Calculated properties

We ran DFT-PBEsol on CZn3 [R-3m] and found that its crystallographic density D_x is 6.492 g/cm3, its mean nearest-neighbour distance is 2.257 angstrom, its a-axis length is 3.198 angstrom, its lattice parameter c is 18.03 angstrom and its avg. 1NN shell distance (Zn site) is 2.674 angstrom.
When HfNNb [Pmn2_1] is calculated with DFT-r2SCAN, the crystallographic density D_x is 11.05 g/cm3, the mean nearest-neighbour distance is 2.189 angstrom, the a-axis length is 3.090 angstrom, the lattice parameter b is 5.556 angstrom, the lattice parameter c is 4.997 angstrom and the average of the 3 shortest interatomic distances from the Nb site is 2.195 angstrom.
When Cu4LiY [F-43m] is calculated with DFT-r2SCAN, the crystallographic density D_x is 6.523 g/cm3, the mean nearest-neighbour distance is 2.630 angstrom, the a-axis length is 7.090 angstrom and the average of the 16 shortest interatomic distances from the Li site is 2.970 angstrom.
When Pb5S6Sn [P-3m1] is calculated with DFT-HSE06, the crystallographic density D_x is 7.103 g/cm3, the mean nearest-neighbour distance is 2.966 angstrom, the a-axis length is 4.202 angstrom, the lattice parameter c is 20.60 angstrom and the average of the 6 shortest interatomic distances from the S site is 2.972 angstrom.
When CaCrOTe [Pmn21] is calculated with DFT-PBEsol, the crystallographic density D_x is 4.920 g/cm3, the mean nearest-neighbour distance is 2.152 angstrom, the a-axis length is 3.714 angstrom, the lattice parameter b is 6.561 angstrom, the lattice parameter c is 13.06 angstrom and the average of the 3 shortest interatomic distances from the Te site is 2.743 angstrom.
We ran DFT-r2SCAN on As2Ir2Zr [I4/mmm] and found that its crystallographic density D_x is 12.00 g/cm3, its mean nearest-neighbour distance is 2.581 angstrom, its a-axis length is 3.919 angstrom, its lattice parameter c is 11.27 angstrom and its average of the 4 shortest interatomic distances from the Ir site is 2.457 angstrom.
When gamma′-tetranickel nitride ((001) biaxial strain, ε = -2.4%) is calculated with DFT-r2SCAN, the crystallographic density D_x is 8.473 g/cm3, the mean nearest-neighbour distance is 1.966 angstrom, the minimum first-shell coordination distance d_min of Ni is 1.801 angstrom, the longest Ni–X distance (X = first-shell neighbor) is 2.603 angstrom and the (001) out-of-plane strain is 1.788 %.
We ran DFT-HSE06 on BCl2KMgO3Zn [R3] and found that its crystallographic density D_x is 2.229 g/cm3, its mean nearest-neighbour distance is 1.914 angstrom, its a-axis length is 4.952 angstrom, its lattice parameter c is 27.20 angstrom, its mean separation ⟨d⟩ between zinc and its 3 closest neighbors is 1.960 angstrom and its mean separation ⟨d⟩ between magnesium and its 3 closest neighbors is 1.943 angstrom.
We ran DFT-r2SCAN on Mg3O4Zn [Pm-3m] ((001) biaxial strain, ε = +1%) and found that its crystallographic density D_x is 4.419 g/cm3, its mean nearest-neighbour distance is 2.094 angstrom, its minimum first-shell coordination distance d_min of O is 2.094 angstrom, its longest O–X distance (X = first-shell neighbor) is 2.130 angstrom and its (001) out-of-plane strain is -0.725 %.
We ran DFT-r2SCAN on AsB4GaP3Sb [P1] and found that its crystallographic density D_x is 4.544 g/cm3, its mean nearest-neighbour distance is 2.056 angstrom, its a-axis length is 4.926 angstrom, its lattice parameter b is 5.981 angstrom, its lattice parameter c is 5.991 angstrom and its mean separation ⟨d⟩ between phosphorus and its 3 closest neighbors is 1.991 angstrom.
When H2OTe [Pca2_1] is calculated with rVV10, the crystallographic density D_x is 4.498 g/cm3, the mean nearest-neighbour distance is 1.787 angstrom, the a-axis length is 4.908 angstrom, the lattice parameter b is 6.656 angstrom, the lattice parameter c is 6.583 angstrom and the avg. 1NN shell distance (H site) is 1.744 angstrom.
When LaPPd [I4_1md] is calculated with DFT-r2SCAN, the crystallographic density D_x is 7.189 g/cm3, the mean nearest-neighbour distance is 2.671 angstrom, the a-axis length is 4.156 angstrom, the lattice parameter c is 14.78 angstrom and the average of the 3 shortest interatomic distances from the Pd site is 2.432 angstrom.
When Na2S4ScY [P-3m1] is calculated with DFT-r2SCAN, the crystallographic density D_x is 2.956 g/cm3, the mean nearest-neighbour distance is 2.731 angstrom, the a-axis length is 3.856 angstrom, the lattice parameter c is 13.44 angstrom and the average of the 6 shortest interatomic distances from the Na site is 2.915 angstrom.
When CoCuZr4 [Cmmm] is calculated with DFT-r2SCAN, the crystallographic density D_x is 7.234 g/cm3, the mean nearest-neighbour distance is 2.796 angstrom, the a-axis length is 4.581 angstrom, the lattice parameter b is 10.70 angstrom, the lattice parameter c is 4.563 angstrom and the average of the 8 shortest interatomic distances from the Co site is 2.800 angstrom.
When AlGaNi2 [P4/mmm] is calculated with DFT-r2SCAN, the crystallographic density D_x is 7.519 g/cm3, the mean nearest-neighbour distance is 2.485 angstrom, the a-axis length is 2.891 angstrom, the lattice parameter c is 5.658 angstrom and the minimum pair distance r_min around Ni sites is 2.484 angstrom.
When SnS2 (stannic sulfide) [Fd-3m] is calculated with DFT-r2SCAN, the crystallographic density D_x is 4.274 g/cm3, the mean nearest-neighbour distance is 2.578 angstrom, the a-axis length is 10.44 angstrom and the average of the 6 shortest interatomic distances from the Sn site is 2.578 angstrom. As measured, SnS2 (α) has a density of 4.5 g/cm³.